First-principles data

Q: What does r2SCAN+U give for NaCo(CO₃)₂ (No. 148)?
A: The O₂ release energy is 0.59 eV per molecule and the mass loss as O₂ in the first decomposition step is 4.0 %.

Q: What does r2SCAN+U give for calcite-type cobalt carbonate?
A: The O₂ release energy is 5.08 eV per molecule and the mass loss as O₂ in the first decomposition step is 40.4 %.

Task: estimate the r²SCAN result for Sr₂FeWO₆ (strontium iron tungstate) (No. 14) (species: O2, start: crystal) (remark: the crystal is unstable).
Answer: O₂ release energy 5.84 eV per molecule